transition-state theory on HSE06-D3(BJ)//r²SCAN+rVV10 run on dried amorphous SiO2, with strained, exposed Si and 1.4 free OH per nm², MoO2Cl2 adsorbed on a full inhibitor layer of aniline (bound by aniline → C6H6N* + H*; 1.4 per nm²), 1.45 nm² cell, gas at 10 Pa (remark: not checked against measurements; one patch of a glass that a learned potential made; the slab has a lower form; with estimated vibrations) finished: log10 of the equilibrium site occupancy (fraction of sites) by the intact molecule at 400 °C, neglecting reactions = -8.6